- the C11b WSi2(110) / 7.1 F atoms per nm² / C11b WSi2(110) junction, listed from the bottom up, close-packed rows parallel: r2SCAN (remark: an idealized interface; a lower structure may exist) Q_Bader/A of the F -6.2 e/nm²
- pair of neutral Tc and Ag atoms in vacuum, lowest-energy state found, with respect to the isolated atoms: scalar-relativistic LDA (remark: not checked against measurements) potential energy of interaction with the atoms 1.4 Å apart 32.62 eV, potential energy of interaction with the atoms 1.5 Å apart 20.63 eV, potential energy of interaction with the atoms 1.6 Å apart 12.94 eV, potential energy of interaction with the atoms 1.8 Å apart 4.042 eV, potential energy of interaction with the atoms 2 Å apart 0.088 eV, potential energy of interaction with the atoms 2.2 Å apart -1.565 eV
- surface-hydroxylated m-ZrO2(-111) (4.5 OH_br/nm²), surface O atom (bonded to 2 H and Zr; donating an H bond to Cl; 0.9 Å above the adsorbate-free surface's top heavy atom) beside reacted HCl (split into Cl (on Zr) and H (on O)), θ = 0.75 nm⁻²: r2SCAN+rVV10 (remark: other products may be lower) length of the shortest oxygen–hydrogen bond 0.97 Å, longest O–H bond length 0.99 Å, bonded O–Zr distance 2.31 Å, H···acceptor distance of the hydrogen bond donated to Cl 2.14 Å
- amorphous Ga-Zn-O with Ga:Zn = 1:2, O atom (bonded to 2 Ga at 1.80 to 1.81 Å), quenched, defect-free, sample ID 2: LAK on r2SCAN geometries (remark: such values missed their lab check; a learned potential made the glass; the sign means little, as η is near 1) oxygen-17 quadrupolar coupling C_Q -4.33 MHz
- loss of one H atom from adsorbed CH3CH2CH2 to the Ru(10-15) surface, leaving CH3CHCH2* and H*: rev-vdW-DF2 d_TS(C-H), breaking bond 1.44 Å, imaginary frequency of the transition state (magnitude, rigid slab) 695 cm-1, net Bader charge of the adsorbate at the transition state -0.22 e, ΔE_ZPE‡ for the forward reaction -0.09 eV
- am-Ga2O3, O atom (bonded to 4 Ga; 3.53 Å from the defect) at an O vacancy holding one H (charge -1; as H on metal; the missing O was bonded to 3 Ga; nearest metals Ga at 1.3 Å, Ga at 1.6 Å, Ga at 2.6 Å, Ga at 3.5 Å and Ga at 3.5 Å): LAK on r2SCAN geometries (remark: such values missed their lab check; a learned potential made the glass; metals trap two of the electrons, and in HSE06 such forms are almost never as stable as charge +1) oxygen-17 quadrupolar coupling C_Q 2.83 MHz
- an isolated pair of neutral Be and K atoms, lowest electronic state found, relative to the separate atoms: scalar-relativistic PBE0 (remark: not checked against measurements) potential energy of interaction with the atoms 0.07 Å apart 9809.5 eV, potential energy of interaction with the atoms 0.1 Å apart 5827.2 eV, potential energy of interaction with the atoms 0.125 Å apart 4112.6 eV, potential energy of interaction with the atoms 0.15 Å apart 3058.8 eV, potential energy of interaction with the atoms 0.2 Å apart 1871.1 eV, potential energy of interaction with the atoms 0.25 Å apart 1227.9 eV
- dimerized Si(100) slab (2×1 reconstruction, one terminal F per dimer atom), band of the Si-F stretch of F bonded to Si (8 modes per cell), A_cell = 1.2 nm²: r2SCAN+rVV10 average interatomic distance in the bonds that stretch 1.603 Å, Cartesian interatomic force constant along the bond 29.6 eV/Å²
- H3PO4-induced B–O bond rupture in aqueous solution for the borosilicate glass model B(OH)2-OSi(OH)3, extra explicit waters: 3, etchant: 1 M, mechanism: associative: DLPNO-CCSD(T)/CBS//B3LYP-D4 plus ωB97M-V/SMD solvation (remark: this method missed its lab check; the change with temperature is unreliable) lg(k/s⁻¹) per bond from Eyring theory at 80 °C and c(etchant) = 1 mol/L 1.8, lg(k/s⁻¹) per bond from Eyring theory at 160 °C and c(etchant) = 1 mol/L 1.8
- oxygen interstitial in melt-quenched amorphous InGaZnO4 (270 K/ps), charge 0, as a peroxide ion, with O bonded to In at 2.17 Å, In at 2.23 Å, In at 2.24 Å, and O bonded to Ga at 1.90 Å, In at 2.25 Å: r2SCAN (remark: a learned potential made the glass) O–O bond distance 1.499 Å, highest harmonic frequency from a partial Hessian of the defect atoms only 872 cm-1, average Bader charge of those O atoms -0.70 e
- scission of surface-bound CH2N(CH2)NH2 into surface-bound CH2NCH2 and NH2 on Cu(111): rev-vdW-DF2 (remark: not checked against measurements) Δ_rE for separately adsorbed species -0.77 eV
- cyclo[C(CHC)CHCHCHCH] adsorbed on Rh(111) precovered with 3.0 I per nm², lateral cell area: 1.01 nm²: rev-vdW-DF2 minimum adsorbate–surface C–Rh distance 1.93 Å, maximum C-C bond length within the adsorbate 1.48 Å